DFT results

Zn₃SiGe₂N₆ [C2/m, No. 12] by DFT-PBEsol (remark: doubtful) → conduction-band effective mass 0.40 m0
Ga₂Al₂PAs₃ [P4̄m2, No. 115], -0.5% biaxial strain in the (001) plane by r2SCAN+D3(BJ)-ATM → conduction-band effective mass 0.33 m0
SnSi2O6 [C222] by DFT-PBEsol → conduction-band effective mass 0.62 m0
KBiTe₂ [R3̄m, No. 166], -0.8% biaxial strain in the (0001) plane by WC → conduction-band effective mass 0.14 m0
Na4SiCO6 [C2] by WC → conduction-band effective mass 0.56 m0
zinc aluminate spinel [Fd3̄m, No. 227], -3% biaxial strain in the (001) plane by revPBE → conduction-band effective mass 0.35 m0
W2Mo2SeS7 [Cm] by r2SCAN+rVV10 (remark: doubtful) → conduction-band effective mass 0.54 m0
Cs₃TaNb₂O₉ [Cmmm, No. 65] by DFT (LDA) → conduction-band effective mass 0.38 m0
rhombohedral perovskite BiAlO₃, -3% biaxial strain in the (0001) plane by DFT-PBEsol → conduction-band effective mass 0.36 m0
NiPS₃ (nickel phosphorus trisulfide) [C2/m, No. 12], +2.25% shear strain between [100] and [010] by PBE+D3(BJ) (remark: doubtful) → conduction-band effective mass 1.23 m0
hexagonal cesium magnesium chloride [P6₃/mmc, No. 194], +1% biaxial strain in the (0001) plane by DFT (r2SCAN) → conduction-band effective mass 0.39 m0
AlN (aluminum nitride) by r2SCAN+D4 → conduction-band effective mass 0.31 m0
SrAl2TiO6 [P4/mmm] by DFT (r2SCAN) → conduction-band effective mass 0.99 m0
InGa₄YN₆ [P3m1, No. 156], -1.5% biaxial strain in the (0001) plane by DFT-PBEsol → conduction-band effective mass 0.15 m0
CdSeO4 [Cmcm], +0.75% uniaxial strain along [100] by DFT-PBE → conduction-band effective mass 0.35 m0
Zn4S2SeTe [Pmm2] by TPSS → conduction-band effective mass 0.13 m0
GaLuO₃ [C2/m, No. 12] by DFT-PBE → conduction-band effective mass 0.35 m0
Al₂Zr₂O₇ [C2/m, No. 12], at 8 GPa by DFT (LDA) → conduction-band effective mass 1.37 m0
Cs3Ag2Cl5 [P4/mmm] by DFT (LDA) → conduction-band effective mass 0.41 m0
Cd₃HgS₂Se₂ [Pmm2, No. 25], -1.5% biaxial strain in the (100) plane by PBE+D3(BJ) → conduction-band effective mass 0.05 m0
Ge3Si3N8 [Pm], -3% biaxial strain in the (001) plane by mBJ → conduction-band effective mass 0.41 m0
Ba₂S₃ [I4₁md, No. 109], +4.5% uniaxial strain along [001] by GLLB-SC (remark: doubtful) → conduction-band effective mass 0.66 m0
SnHfO₃ [R3̄, No. 148], +3% biaxial strain in the (0001) plane, other dimensions held by r2SCAN+rVV10 → conduction-band effective mass 0.92 m0
GaIn₂BP₄ [Pm, No. 6] by vdW-DF-cx (remark: doubtful: the gap is so narrow that the bands may be inverted) → conduction-band effective mass 0.14 m0